Computed values

Ti3Si (Pm-3m, cubic) was studied in r2SCAN meta-GGA, where its shear modulus equals 60 GPa and its Young's modulus equals 158 GPa.
Within r²SCAN+U+rVV10, (VO)2(SO4)2·H2O (P-1, triclinic) is found to have a volume of 12.1 Å³/atom.